Compound  Symmetry  Theory  Remark  Formation energy [eV/atom]  measured
MgAlCH  P4/mmm  RPBE  -  0.14  -
Zr2Nb2CrC5  R-3m  revPBE  doubtful  -0.56  -
Y4PS3  Pm-3m  PET-MAD-S 1.6 (machine-learned potential)  -  -2.23  -
cubic Gd-Sc-Fe compound GdScFe4  F-43m  GGA-PBEsol  not the ground state  -0.13  -
TiTaNb2  Pmmm  LDA  -  0.03  -
rhombohedral Ti3Si3N8  R-3m  PET-OMat-S+D3(BJ) (machine-learned potential)  -  -1.16  -
rhombohedral BaPbF2Cl2  R-3m  GGA-PBEsol  doubtful: it includes the strain energy of another functional's geometry  -2.28  -
rhombohedral ZrTiN2 (zirconium titanium nitride)  R-3m  LDA  -  -2.14  -
CuO  Fm-3m  rev-vdW-DF2  -  -0.60  CuO (monoclinic, C2/c): formation enthalpy -157.3 kJ/mol, or -0.8152 eV/atom
orthorhombic CoCuSi2 (cobalt copper silicide)  Pmn2_1  GGA-PBEsol  doubtful: it includes the strain energy of another functional's geometry  -0.29  -
orthorhombic CoZnSiO4  Imma  GGA-PBEsol  -  -1.74  -
cubic K8Te3Se  Pm-3m  PBE+D3(BJ)  -  -1.04  -
tetragonal Ca2TiMoO6 (calcium titanium molybdenum oxide)  P4/mmm  GGA-PBEsol  -  -2.82  -
Au5Sb  R32  PBE+D3(BJ)  doubtful: it includes the strain energy of another functional's geometry  0.02  -
NiRhCo2  P3m1  GGA-PBE  doubtful: it includes the strain energy of another functional's geometry  0.07  -
monoclinic Mo-Re-Zn-Al compound Mo2Re2ZnAl  Cm  GGA-PBEsol  -  -0.04  -